Computed values

## monoclinic ordered Cd<sub>0.25</sub>Hg<sub>0.75</sub>Ge<sub>0.5</sub>Si<sub>0.5</sub>P<sub>2</sub> (C2), lattice parameters set to CdHg<sub>3</sub>Sn<sub>2</sub>Si<sub>2</sub>P<sub>8</sub> values
PBEsol results
density of states within about 0.4 eV of the Fermi level: 0.211 states/eV per atom

## In3SiSn4 (Cmmm)
PBEsol results
remark: doubtful: the k-mesh, or the interpolation on it, may be too coarse
density of states within about 0.2 eV of the Fermi level: 0.439 states/eV per atom

## orthorhombic IrCo<sub>5</sub>Ag<sub>2</sub> (Amm2)
r²SCAN results
net magnetic moment: 1.35 μB/atom

## tetragonal K<sub>2</sub>UO<sub>4</sub> (I4/mmm), +3% biaxial strain in (100), no Poisson relaxation
AK13 results
calculated smallest direct gap: 2.029 eV

## monoclinic Mn<sub>2</sub>Fe<sub>3</sub>Co<sub>2</sub>Pt (C2/m), +3.6% uniaxial deformation along [001]
PBEsol results
density of states within about 0.2 eV of the Fermi level: 0.671 states/eV per atom
spin polarisation near the Fermi level: 20.55 %
largest spin moment on one atom: 2.987 μB
energy relative to the unstrained cell: 6.929 meV/atom
uniaxial stress, positive in tension: 5.132 GPa

## Au4AlGa3O8 (P1)
MACE-MPA-0 (machine-learned potential) results
remark: doubtful: it relaxed to a cell whose proportions differ from the given one's by over 8%
formation energy: -1.24 eV/atom

## MoCo (Pmma)
r²SCAN+rVV10 results
density of states within about 0.4 eV of the Fermi level: 0.914 states/eV per atom

## tetragonal CaAuAg<sub>3</sub> (I4mm), lattice parameters set to CaAuCd<sub>3</sub> values
HSE12+SOC results
density of states within about 0.2 eV of the Fermi level: 0.332 states/eV per atom